First-principles data

Compound & Symmetry & Case & Theory & Remark & E_sol (no ZPE) [eV] & Solution energy E_sol including zero-point energy [eV] \\
\hline
AlNi3 & Pm-3m & B trapped at a vacancy of Al, B neighboring 8 Ni, incl. Al vacancy formation, μ_B from B2H6 with H2 as product, μ_Al from pure Al & r2SCAN meta-GGA & not checked against measurements; run without spin, though r2SCAN would give the crystal moments & 2.62 & 2.24 \\